Calculations on a 5-layer stack of WS2 in AbA CaC AbA BaB AcA stacking (atomic planes listed from the bottom, A/B/C for anions and a/b/c for cations) with optB86b-vdW (remark: not checked against measurements) yield a cell parameter a (kept at the isolated-layer value) of 3.168 Å, an areal binding energy per interlayer interface of 25.17 meV/Å^2, an electrostatic potential of the top vacuum region relative to the bottom one of -57.7 mV and an out-of-plane polarization P_2D (positive upward) of -0.511 pC/m. Calculations on a 4-layer stack of BN in Ab Bc Cb Ba stacking (sites lettered from the bottom, anions in capitals) with optB86b-vdW (remark: not checked against measurements) yield a cell parameter a (kept at the isolated-layer value) of 2.510 Å, an areal binding energy per interlayer interface of 25.27 meV/Å^2, an electrostatic potential of the top vacuum region relative to the bottom one of 286.9 mV and an out-of-plane polarization P_2D (positive upward) of 2.540 pC/m.